Calculated properties

With PBE+rVV10L, we obtain for GaAlB2As4 [Pmm2, #25] (remark: doubtful) a harmonic mean of the directional hole effective masses of 0.653 m0.
With PBE+D3(BJ), we obtain for ScBN2 [R3] a harmonic mean of the directional hole effective masses of 1.742 m0.
Calculations on MgAg6Cl8 [Fm-3m, #225] with PBE yield a harmonic mean of the directional hole effective masses of 0.677 m0.
Calculations on In3ScN4 [P3m1] with LDA yield a harmonic mean of the directional hole effective masses of 0.304 m0.
Calculations on Zr3TiO6Se2 [Pm, #6] (at 6 GPa) with LDA yield a harmonic mean of the directional hole effective masses of 0.504 m0.
With PBEsol, we obtain for CsRbH2 [P4/mmm] a harmonic mean of the directional hole effective masses of 0.419 m0, a shear modulus (VRH average) of 11.21 GPa, a VRH Young's modulus of 26.92 GPa, a c11 of 48.49 GPa and a c12 of -2.02 GPa.
With LDA+U, we obtain for hexagonal GeO2 (remark: doubtful) a harmonic mean of the directional hole effective masses of 4.808 m0.
Measurements on unstrained Sr2MnO4 (K2NiF4 type, I4/mmm) find an ordered moment of 2.42 μB (for Mn, along c, neutron diffraction). Calculations on Sr2MnO4 [I4/mmm] (+1.6% biaxial strain in the (001) plane) with PBE yield a harmonic mean of the directional hole effective masses of 2.195 m0, a maximum local spin moment of 2.621 μB, an E_strain of 4.665 meV per atom and an average in-plane stress (σ_xx + σ_yy)/2 (tensile > 0) of 3.659 GPa.
Calculations on GeBi3SbS7 [P3m1, #156] ((0001) biaxial strain, ε = -2%) with WC yield a harmonic mean of the directional hole effective masses of 0.412 m0.
Calculations on YScInN3 [P3m1] with WC (remark: doubtful) yield a harmonic mean of the directional hole effective masses of 0.415 m0.
Calculations on In2Al3PAs4 [Cm, #8] with PBE+D3(BJ) yield a harmonic mean of the directional hole effective masses of 0.393 m0.
With GLLB-SC, we obtain for B1 SrSe (+2.4% strain applied along the [001] axis) a harmonic mean of the directional hole effective masses of 0.530 m0.
With GLLB-SC, we obtain for PbHg3Zn2S6 [P3m1, #156] a harmonic mean of the directional hole effective masses of 0.417 m0.
With PBE, we obtain for CdZnPt2F12 [P-1] (-4.5% biaxial strain in the (001) plane, other dimensions held) (remark: doubtful) a harmonic mean of the directional hole effective masses of 3.236 m0.
Calculations on Zn4Ta2O9 [P-3c1, #165] (-1.5% equibiaxial strain in (0001), other strain components zero) with r2SCAN yield a harmonic mean of the directional hole effective masses of 1.463 m0, an E_strain of 7.256 meV per atom and an average in-plane stress (σ_xx + σ_yy)/2 (tensile > 0) of -7.105 GPa.
Calculations on Mg5ZnO6 [C2/m, #12] ((001) biaxial strain, ε = -1%) with AM05 (remark: doubtful) yield a harmonic mean of the directional hole effective masses of 1.496 m0.